Simulation summary

Zr2HfN3 (Pmmn, orthorhombic) was studied in MACE-MPA-0 (machine-learned potential), where its bulk modulus B equals 260 GPa. A two-dimensional structure of Bi2YSbS6 (Cm, monoclinic) (1L) was studied in PET-OMAD-S+D3(BJ) (machine-learned potential), where its E_form equals -0.81 eV atom⁻¹. A two-dimensional structure of VOCl (Pmmn, orthorhombic) (2-layer slab) was studied in PBE+D3(BJ), where its energy of cleavage equals 0.27 J/m². Nb4CN3 (Fmm2, orthorhombic) was studied in DFT (PBEsol), where its a-axis lattice constant equals 5.692 angstrom, its cell length b equals 5.916 angstrom and its c-axis lattice parameter equals 10.24 angstrom. Within DFT (PBEsol), HfZrGeSi3N8 (Pm) is found to have a ⟨ε_∞⟩ of 5.831 and a long-wavelength index of refraction (isotropic average) of 2.415. PbSnSe2 (P4/mmm, tetragonal) was studied in DFT (PBEsol), where its volume equals 27.5 Å^3/atom. A (010) film of CoCuSi2 (about 11 Å thick (on the ordered crystal's own axes)) was studied in DFT (r2SCAN), where its vacuum work function equals 3.96 eV. TaSSe (P21/m, monoclinic) was studied in PBE+D3(BJ), where its density of states within about 0.2 eV of the Fermi energy equals 0.471 states/eV per atom. Within PET-OMat-S (machine-learned potential), Ge2BiSbS5 (Cm) is found to have a maximum zone-centre vibrational frequency of the computational cell of 270.8 cm⁻¹. The (100) surface of FeB-type TiSi (Pnma) (12.8 Å film) was studied in rev-vdW-DF2, where its density of states within about 0.2 eV of the Fermi energy equals 0.537 states/eV per atom. Within DFT (PBE), the (0 1 0) GaInAs2 surface (Cm, monoclinic) (thickness t = 4.1 Å) (remark: doubtful: it includes the strain energy of another functional's geometry) is found to have a surface energy per unit area of 0.39 J/m². Within BLYP+D3(BJ), the (1 1 0) LaSO surface (Cmce, orthorhombic) (thickness t = 10.7 Å) (remark: doubtful: it includes the strain energy of another functional's geometry) is found to have a surface energy per unit area of 1.51 J/m². The (110) surface of FeCoB (Fmmm) (3.6 Å film) was studied in DFT (PBE), where its net magnetic moment μ equals 1.09 μ_B/atom. the (10-10) NiPd surface (R-3m, rhombohedral) (thickness t = 3.8 Å) was studied in DFT-LDA, where its surface energy per unit area equals 2.30 J/m². The (0001) surface of hcp Cd (P63/mmc) (10.6 Å film) was studied in DFT (PBE), where its average nearest-neighbor distance ⟨d_NN⟩ equals 3.020 angstrom, its height difference between the highest and lowest nuclei in the film equals 8.502 angstrom and its shortest interatomic contact equals 3.020 angstrom. Within r2SCAN+SOC, D019 GaTi3 (remark: doubtful: it includes the strain energy of another functional's geometry) is found to have an E_form of -0.36 eV atom⁻¹.